1. clean TiN(100) surface, reaction [C2H5S]* + Ru(tmm)(CO)3 → [C2H5S]Ru(tmm)(CO)2* + CO (Ru(tmm)(CO)3 = tricarbonyl(trimethylenemethane)ruthenium) at a full inhibitor layer of diethyl disulfide (bound by Et2S2 → 2 C2H5S*; 2.8 per nm²), slab cell with a surface area of 1.78 nm²: rev-vdW-DF2//r2SCAN+rVV10 (remark: not checked against measurements; a higher saddle may lie on the way; from a constrained structure, not a true saddle) apparent barrier (transition state vs. separated reactants) 2.31 eV
2. bare Cu(111) surface, reaction HfCp(NMe2)3 → C11H22HfN3* + H* (by C-H scission; HfCp(NMe2)3 = (cyclopentadienyl)tris(dimethylamido)hafnium) at a full inhibitor layer of (dimethylamino)dimethyl(octyl)silane (bound by SiMe2(nOct)(NMe2) → SiC12H28N* + ½ H2; 1.3 per nm²), less one molecule per cell,, slab cell with a surface area of 1.48 nm²: r2SCAN+rVV10 length of the reacting C–H bond in the transition-state structure 1.84 Å, length of the reacting H–Cu bond in the transition-state structure 1.87 Å, length of the reacting C–Cu bond in the transition-state structure 3.43 Å